[transition-state theory on HSE06-D3(BJ)//r²SCAN+rVV10] hydrogen-terminated (100) surface of Si0.5Ge0.5 (2×1 reconstruction, one H per dimer atom), reaction Si-H* + GaMe3 → Si-GaMe2* + CH4 (ligand exchange on a hydrogen-ended surface), 1.22 nm² cell (remark: not checked against measurements; one random arrangement of the alloy): lg(k/s⁻¹), adsorbed state → TS, at 300 °C = 2.8, lg(k/s⁻¹), adsorbed state → TS, at 400 °C = 4.2
[transition-state theory on ωB97M-V//r²SCAN+rVV10 with a CCSD(T) cluster correction] Si(001)-(2×1):H, reaction GeH2(g) + H* → GeH3* (insertion in a surface bond) at a surface Si atom, 2.36 nm² cell (remark: not checked against measurements): lg(k/s⁻¹), adsorbed state → TS, at 400 °C = 11.1, lg(k/s⁻¹), adsorbed state → TS, at 600 °C = 11.7, lg(k/s⁻¹), adsorbed state → TS, at 800 °C = 12.1, lg(k/s⁻¹), adsorbed state → TS, at 1000 °C = 12.3
[transition-state theory on ωB97M-V//r²SCAN+rVV10 with a CCSD(T) cluster correction] SiO2(101) surface (α-cristobalite) bearing 4.9 OH/nm² as single silanols, reaction O-GaMe2* + H2O → O-GaMe(OH)* + CH4 (co-reactant's ligand exchange; following O-H* + GaMe3 → O-GaMe2* + CH4; the grafted Ga is bonded to one O and one OH of the surface), 1.63 nm² cell (remark: r2SCAN+rVV10 missed its lab check on barriers): lg(k/s⁻¹), adsorbed state → TS, at 400 °C = 1.6
[transition-state theory on r²SCAN+rVV10] β-Si3N4(0001) surface with 6.0 NH2/nm² and 6.0 NH/nm², reaction N-HfCl3* + N2H4 → N-HfCl2(NHNH2)* + HCl (co-reactant's ligand exchange; following N-H* + HfCl4 → N-HfCl3* + HCl; the grafted Hf is bonded to one N and three NH2 of the surface), 1.50 nm² cell (remark: this method missed its lab check on barriers; a higher saddle may lie on the way; the products lie above the transition state): log10 of the rate coefficient in s⁻¹ for the barrier crossing out of an intermediate at 300 °C = 3.0, log10 of the rate coefficient in s⁻¹ for the barrier crossing out of an intermediate at 400 °C = 4.5
[transition-state theory on r²SCAN+rVV10] otherwise H-covered Ge(110), reaction SiH3* + H* → SiH2* + H2(g) (elimination from an adsorbed fragment; the group's H leaves with the other site's H) at two bonded surface atoms (Ge-SiH3 and Ge-H), 1.36 nm² cell (remark: not checked against measurements): log10 of the rate constant in s⁻¹ at 300 °C = -6.2, log10 of the rate constant in s⁻¹ at 400 °C = -3.4, log10 of the rate constant in s⁻¹ at 500 °C = -1.3